Calculated properties

compound	space group	theory	principal EFG component V$_{zz}$ at the Tc site [×10²¹ V/m²]	electric field gradient asymmetry η at the technetium nucleus	magnitude of the Tc quadrupole coupling constant [MHz]	maximum technetium nuclear quadrupole resonance (NQR) frequency [MHz]	principal EFG component V$_{zz}$ at the P site [×10²¹ V/m²]	electric field gradient asymmetry η at the phosphorus nucleus
TcCePH	No. 129	r²SCAN	10.4	0.00	32.4	5.40	0.54	0.00